Simulation summary

formula & symmetry & method & E$_f$ [eV/atom] \\
\hline
ordered Cd0.5Hg0.5MnS2 & I-42m & MACE-MPA-0 (machine-learned potential) & -0.49 \\
Na2Sb2TeSe3 & P1 & PET-OMat-S+D3(BJ) (machine-learned potential) & -0.60 \\
YGe$_2$ & I4/mmm, #139 & optPBE-vdW & -0.38 \\
MgPbHg$_6$Se$_8$ & Pm, #6 & PBEsol & -0.31 \\